DFT results

transition-state theory on optB88-vdW//r2SCAN+rVV10 predicts that the reaction [C5H13O2Si]* + Mo(CO)6 → [C5H13O2Si]Mo(CO)5* + CO at a full inhibitor layer of trimethoxy(propyl)silane (bound by Si(nPr)(OMe)3 + H* → SiC5H13O2* + CH4O; 2.8 per nm²), less one molecule per cell, on OH-terminated amorphous SiO₂ (4.1 OH nm⁻²) (1.45 nm² cell, gas at 10 Pa) (remark: not checked against measurements; one patch of a glass that a learned potential made; the slab has a lower form; with estimated vibrations) has a log10 of the site-normalized net reaction rate in s⁻¹ at 150 °C, with competing channels neglected of -9.7, a log10 of the site-normalized net reaction rate in s⁻¹ at 250 °C, with competing channels neglected of -8.0 and a log10 of the site-normalized net reaction rate in s⁻¹ at 350 °C, with competing channels neglected of -6.9. r2SCAN+rVV10 predicts that orthorhombic Pca2₁ ZrO₂ with Si on 12.5% of cation sites, the dopants ordered in consecutive neighbouring cation planes perpendicular to the polar phase's a axis (stress-free, Zr28Si4O64 cell, single domain, axis 1 the long one and 3 along the polarization as counted from fluorite) (remark: not checked against measurements; functionals disagree widely) has an e33 of -1.54 C/m2. HSE06 ΔSCF on r2SCAN+rVV10 geometries predicts that a P atom (bonded to O and 3 Cl) of gaseous phosphoryl chloride (POCl3) (isolated molecule) has a P 2p3/2 ionization potential (IP, relative to vacuum, aligned to one experimental line) of 141.15 eV and a P 2p3/2 chemical shift referenced to the phosphorus atom bonded to 3 H in the free PH₃ molecule of 4.11 eV. RPBE//rev-vdW-DF2 predicts that the reaction NbCl4* → NbCl3* + Cl* on Si-terminated NbSi2(10-12) (remark: the saddle is mainly another motion than the bond's breaking) has an ETS − EIS, with the adsorbed reactant as initial state of 0.05 eV.